orthorhombic BeCd3Te2Se2 in Cmm2, #35
functional: LAK
electron band mass: 0.14 mₑ

BaRa2Al3Si3H3 in R3
functional: HLE17
electron band mass: 0.46 mₑ

Li2H6SO3 in Amm2
functional: r²SCAN+D3(BJ)
electron band mass: 0.45 mₑ

trigonal hafnium molybdate in P-3m1, #164, 2D form, thickness 1 layer
functional: r²SCAN+rVV10
electron band mass: 0.71 mₑ

monoclinic Th2NAsO in P2/m, #10
functional: r2SCAN
electron band mass: 0.65 mₑ

monoclinic Bi4Al3GaO12 in P2, #3
functional: PBEsol
electron band mass: 0.36 mₑ

Pd2Ge2S4TeSe in Cm
functional: GLLB-SC
electron band mass: 0.38 mₑ

monoclinic KRb3AuBr2Cl in Pm, #6
functional: PBEsol
remark: doubtful
electron band mass: 0.61 mₑ